Compound & Space group & Method & Remark & Energy of mixing from Li3Sb and Na3Sb in the Fm-3m structure [meV/atom] \\
\hline
cubic LiNa$_2$Sb & Fm-3m & PBEsol+D3(BJ) & doubtful: it includes the strain energy of another functional's geometry & 121.2 \\